{"formula": "amorphous In-Ga-Zn-O (In:Ga:Zn = 4:2:3)", "case": "O atom (bonded to 1 In and 2 Zn at 1.91 to 2.13 Å), quenched structure 4, no defects", "xc": "r²SCAN with semicore states", "remark": "such values missed their lab check; a learned potential made the glass", "quadrupole coupling C_Q of ¹⁷O [MHz]": 4.08}
{"formula": "zinc-blende GaP", "sg": "F-43m", "case": "B on Ga's site, neutral", "xc": "DFT-PBEsol", "on-site force constant of B (in any direction) [eV/Å²]": 11.1}